First-principles data

With PET-MAD (a learned potential), we obtain for a Σ17(410) grain boundary in Ir with Cl in hole 1 a grain boundary segregation energy per defect of -2.23 eV and a volume expansion per unit boundary area of 0.901 Å.
Calculations on a 2-fold supercell of the molybdenum Σ3(112) grain boundary containing interstitial sulfur at position 1 with PET-MAD (a learned potential) yield a grain boundary segregation energy per defect of 0.334 eV, a grain boundary energy of 0.804 J m-2 and a volume expansion per unit boundary area of 0.670 Å.